Calculated properties

crystal; space group; method; calculated energy gap [eV]
TiTeS; R-3m; HSE; 0.00
BaBSe3; C2/m, #12; HSE; 0.00
CaFeF5; P21/c; r2SCAN+U; 3.75
RbMnFeCl5 (rubidium manganese iron chloride); C2/c, #15; HSE; 3.59
Ba8RhP3Br4; R-3m, #166; HSE; 1.91
La2PdCuAs2O2; P-4m2; r²SCAN; 0.00
C8H8Cd2N16; P21/c; HSE; 2.74
Rb4SrF6 (rubidium strontium fluoride); R-3c, #167; HSE; 7.88
Sr2VO4Cl; Pbcm, #57; HSE; 5.30
CuSI; C2/m; HSE; 0.00
TiSnS4; P2/m; HSE; 0.44
NaH3As2O7; C2/m, #12; HSE; 5.51
CuNiF5 (copper nickel fluoride); P-1, #2; HSE; 0.72
KS2O3; Cc; HSE; 5.12
Ba4Fe4O11 (barium iron oxide); P1, #1; r2SCAN+U; 0.69
CdSO3; P21/c, #14; HSE; 4.93